Calculated properties

Mn2CoSn (space group F-43m, cubic) (-2% biaxial strain in the (111) plane) was studied in GGA-PBEsol (remark: doubtful; without LO-TO splitting), where its highest-frequency Γ mode without LO–TO splitting equals 265 1/cm.
Within OFR2, Ba3HgN2O (space group P4/mmm, tetragonal) (remark: doubtful: the gap is so narrow that the bands may be inverted) is found to have a directional harmonic mean hole mass ⟨1/mh*⟩⁻¹ of 0.502 mₑ.